Calculated properties

MACE-MPA-0+D3(BJ) (machine-learned potential) run on trigonal HfLi2Br6 in No. 162 finished: frequency of the lowest Γ-point optical mode (negative values denote imaginary frequencies) = 69.38 cm⁻¹
DFT-PBEsol run on cubic In2Zn in No. 225 finished: frequency of the lowest Γ-point optical mode (negative values denote imaginary frequencies) = 102.9 cm⁻¹
HSE06+D3(BJ) run on monoclinic C7H5IO2 in No. 4, at p = 3 GPa finished: frequency of the lowest Γ-point optical mode (negative values denote imaginary frequencies) = 38.79 cm⁻¹
DFT-PBEsol run on cubic ZnGaSc2 in No. 225 finished: frequency of the lowest Γ-point optical mode (negative values denote imaginary frequencies) = 148.0 cm⁻¹